DFT-LDA gives Ge3Si2C in P3m1, #156 a density of electronic states g(E) within roughly 0.4 eV on either side of the Fermi level of 0.148 states/eV per atom.
r²SCAN+rVV10 gives InAl4N2P3 in R3m (+2% biaxial strain in the (0001) plane, other dimensions held) a calculated direct band gap of 0.202 eV.